- MgGaAlSeS2Te (space group P1): PBEsol+D3(BJ) average volume per atom 24.1 Å³/atom
- perovskite yttrium scandate, Sr_Sc center, 1 in 8: r2SCAN total magnetic moment per cell 1 μ_B, maximum spin magnetic moment on a single atom 0.582 μ_B
- Cu2Ag3 (space group I4/mmm): HSE06 electronic DOS in a window of about ±0.2 eV centered on the Fermi energy 0.230 states/eV per atom
- Ga8Mo15TaC8 (space group P3m1): r2SCAN length of lattice vector a 6.132 Å, lattice parameter c 13.07 Å
- ZnY6Se5 (space group C2/m), (010) surface, 18.2 Å film: PBEsol electron work function 2.90 eV
- BiIn2Cu2Co2Sb (space group Pm): r2SCAN average bond length from Bi to its 7 closest atoms 2.802 Å, average bond length from Sb to its 7 closest atoms 2.766 Å
- Ag3PTe4 (space group Pmn2_1), (100) surface, 8.7 Å film: PBEsol electron affinity (EA) 3.77 eV
- Cr3Hf (space group C2/m), Ti_Hf center (16-fold site), 1 in 9: HSE06 electronic DOS in a window of about ±0.4 eV centered on the Fermi energy 0.474 states/eV per atom